Computed values

Q: What does rev-vdW-DF2//r2SCAN+rVV10 give for the reaction O-SiCl3* + H2O → O-SiCl2(OH)* + HCl (co-reactant's ligand exchange; following O-H* + SiCl4 → O-SiCl3* + HCl; the grafted Si is bonded to one O of the surface) on α-cristobalite SiO2(101) with 4.9 single silanols per nm² (1.63 nm² cell) (remark: r2SCAN+rVV10 missed its lab check on barriers; a higher saddle may lie on the way)?
A: The E_a from the adsorbed state is 0.75 eV, the transition state energy with respect to the isolated reactants is 0.06 eV and the energy barrier of the reverse surface reaction, from adsorbed products is 0.82 eV.

Task: estimate the optB88-vdW//r2SCAN+rVV10 result for the reaction hexyne → C6H10* (in which the surface's Si-Si bond parts; hexyne = 3-hexyne) on H-terminated Si(100)-(2×1), one H per surface dimer atom (slab cell with a surface area of 1.18 nm²) (remark: r2SCAN+rVV10 missed its lab check on barriers).
Answer: activation barrier relative to the adsorbed state 1.76 eV and TS energy relative to separated reactants 1.24 eV